Computed values

According to SevenNet-0 (machine-learned potential), hexagonal Mn₅Ta (P6̄2m) has an isotropic shear modulus μ (Hill approximation) of 44.57 GPa, an E_VRH of 126.2 GPa, an elastic constant C11 of 293.8 GPa, an elastic constant C12 of 222.2 GPa, an elastic constant C13 of 216.7 GPa and an elastic constant C33 of 367.7 GPa.
According to r2SCAN, hexagonal KZnP (P6̄m2) has an isotropic shear modulus μ (Hill approximation) of 29.04 GPa, an E_VRH of 70.63 GPa, an elastic constant C11 of 125.9 GPa, an elastic constant C12 of 34.60 GPa and an elastic constant C13 of 8.16 GPa.